According to r2SCAN+rVV10, Zn4Se3S (space group I-42m) has a weighted surface energy γ̄ (Wulff shape) of 0.58 J m⁻², a largest {hkl} Wulff area fraction of 67 %, a particle flatness (Wulff model) of 1.01, a Wulff shape elongation of 1, a sphericity of the equilibrium crystal shape of 0.906 and a formation energy at a particle size of 5 nm of -0.754 eV atom⁻¹.
According to BEEF-vdW, cubic SrFeO3 (space group Pm-3m) has a weighted surface energy γ̄ (Wulff shape) of 0.824 J m⁻², a particle flatness (Wulff model) of 1, a Wulff shape elongation of 1, a sphericity of the equilibrium crystal shape of 0.96 and a formation energy at a particle size of 5 nm of -1.960 eV atom⁻¹.
At the r2SCAN+rVV10 level, TlNiS (space group P4/nmm) shows a weighted surface energy γ̄ (Wulff shape) of 0.339 J m⁻², a particle flatness (Wulff model) of 1.23, a Wulff shape elongation of 1, a sphericity of the equilibrium crystal shape of 0.95 and a formation energy at a particle size of 5 nm of -0.249 eV atom⁻¹.
According to r²SCAN, Fe₇Ni₃ (space group P4/mmm) has a weighted surface energy γ̄ (Wulff shape) of 2.48 J m⁻², a largest {hkl} Wulff area fraction of 35 %, a particle flatness (Wulff model) of 1, a Wulff shape elongation of 1.036, a sphericity of the equilibrium crystal shape of 0.96 and a formation energy at a particle size of 5 nm of 0.184 eV atom⁻¹.
According to GGA-PBEsol, Y₄MgS₂ (space group Cmcm) has a weighted surface energy γ̄ (Wulff shape) of 0.979 J m⁻², a largest {hkl} Wulff area fraction of 50 %, a particle flatness (Wulff model) of 1.08, a Wulff shape elongation of 1.09, a sphericity of the equilibrium crystal shape of 0.91 and a formation energy at a particle size of 5 nm of -1.038 eV atom⁻¹.
According to GGA-PBEsol, BiInO₂ (space group P6₃/mmc) (face: (0 0 1)) has a weighted surface energy γ̄ (Wulff shape) of 0.77 J m⁻², a largest {hkl} Wulff area fraction of 52 %, a particle flatness (Wulff model) of 1, a Wulff shape elongation of 1.27, a sphericity of the equilibrium crystal shape of 0.93 and a formation energy at a particle size of 5 nm of -1.154 eV atom⁻¹.
According to r2SCAN+rVV10, zinc-blende mercuric selenide (face: (2 1 0)) has a weighted surface energy γ̄ (Wulff shape) of 0.28 J m⁻², a largest {hkl} Wulff area fraction of 54 %, a particle flatness (Wulff model) of 1, a Wulff shape elongation of 1, a sphericity of the equilibrium crystal shape of 0.938 and a formation energy at a particle size of 5 nm of -0.164 eV atom⁻¹.
According to GGA-PBEsol, CsCaCo₄P₄ (space group P4/mmm) has a weighted surface energy γ̄ (Wulff shape) of 0.66 J m⁻², a largest {hkl} Wulff area fraction of 59 %, a particle flatness (Wulff model) of 3.561, a Wulff shape elongation of 1, a sphericity of the equilibrium crystal shape of 0.73 and a formation energy at a particle size of 5 nm of -0.657 eV atom⁻¹.
According to r²SCAN, VNiSi (space group Pnma) has a weighted surface energy γ̄ (Wulff shape) of 2.36 J m⁻², a largest {hkl} Wulff area fraction of 39 %, a particle flatness (Wulff model) of 1.02, a Wulff shape elongation of 1, a sphericity of the equilibrium crystal shape of 0.95 and a formation energy at a particle size of 5 nm of -0.390 eV atom⁻¹.
At the r2SCAN+rVV10 level, LaCu₄Zn₂ (space group Pnma) shows a weighted surface energy γ̄ (Wulff shape) of 1.49 J m⁻², a largest {hkl} Wulff area fraction of 21 %, a particle flatness (Wulff model) of 1.09, a Wulff shape elongation of 1.02, a sphericity of the equilibrium crystal shape of 0.97 and a formation energy at a particle size of 5 nm of -0.029 eV atom⁻¹.
At the r²SCAN level, YTaB₄ (space group Pbam) shows a weighted surface energy γ̄ (Wulff shape) of 2.395 J m⁻², a largest {hkl} Wulff area fraction of 36 %, a particle flatness (Wulff model) of 1.04, a Wulff shape elongation of 1, a sphericity of the equilibrium crystal shape of 0.94 and a formation energy at a particle size of 5 nm of -0.482 eV atom⁻¹.
At the r2SCAN+rVV10 level, LiPdAg3 (space group I4mm) shows a weighted surface energy γ̄ (Wulff shape) of 1.175 J m⁻², a largest {hkl} Wulff area fraction of 31 %, a particle flatness (Wulff model) of 1.24, a Wulff shape elongation of 1, a sphericity of the equilibrium crystal shape of 0.94 and a formation energy at a particle size of 5 nm of 0.025 eV atom⁻¹.
At the r²SCAN level, Ta₄Pd (space group P4/nmm) shows a weighted surface energy γ̄ (Wulff shape) of 2.35 J m⁻², a largest {hkl} Wulff area fraction of 26.5 %, a particle flatness (Wulff model) of 1.36, a Wulff shape elongation of 1, a sphericity of the equilibrium crystal shape of 0.92 and a formation energy at a particle size of 5 nm of 0.173 eV atom⁻¹.
At the r2SCAN+rVV10 level, Zr2GeTe (space group P63/mmc) shows a weighted surface energy γ̄ (Wulff shape) of 1.43 J m⁻², a largest {hkl} Wulff area fraction of 35 %, a particle flatness (Wulff model) of 1, a Wulff shape elongation of 1.05, a sphericity of the equilibrium crystal shape of 0.95 and a formation energy at a particle size of 5 nm of -0.782 eV atom⁻¹.
At the r2SCAN+rVV10 level, Sc₄SbTe₄ (space group I4/m) shows a weighted surface energy γ̄ (Wulff shape) of 0.58 J m⁻², a largest {hkl} Wulff area fraction of 52 %, a particle flatness (Wulff model) of 1.355, a Wulff shape elongation of 1, a sphericity of the equilibrium crystal shape of 0.86 and a formation energy at a particle size of 5 nm of -1.166 eV atom⁻¹.
At the r²SCAN level, Ti₈AlC₄ (space group P6₃/mmc) shows a weighted surface energy γ̄ (Wulff shape) of 2.391 J m⁻², a largest {hkl} Wulff area fraction of 34 %, a particle flatness (Wulff model) of 1.19, a Wulff shape elongation of 1, a sphericity of the equilibrium crystal shape of 0.93 and a formation energy at a particle size of 5 nm of -0.491 eV atom⁻¹.